First-principles data

formula; space group; system; functional; remark; result; lab value
2H-gallium antimonide; -; -; GGA-PBE; doubtful; "arithmetic mean of the Voigt and Reuss shear moduli 26.74 GPa; VRH-averaged elastic modulus E 67.21 GPa; C11 83.91 GPa; C12 34.04 GPa; C13 18.88 GPa; C33 103.1 GPa"; GaSb (zincblende, F-43m): shear modulus 35.4 GPa (isotropic polycrystal average), Young's modulus 88 GPa (isotropic polycrystal average)
body-centered cubic ruthenium; -; -; r²SCAN; doubtful: the cell is unstable against strain in DFT; "C11 61.41 GPa; C12 432.1 GPa; C44 187.0 GPa"; -
Mn2PBr; R-3m, No. 166; -; GGA-PBE; not the ground state; net magnetization 1.39 Bohr magnetons per atom; -
InGaScAlO6; R3, No. 146; -3% uniaxial deformation along [0001]; GGA-PBE; -; "a-axis length 5.259 Å; lattice constant c 13.50 Å; theoretical density 5.431 g/cm3; mean distance to the closest neighbouring atom 1.976 Å; smallest first-neighbour distance of indium 2.098 Å; first-shell In bond distance (max.) 2.321 Å"; -